Computed values

Calculations on PaS2I in Cmcm with r2SCAN+rVV10 yield an atomic volume of 26.2 Å3/atom.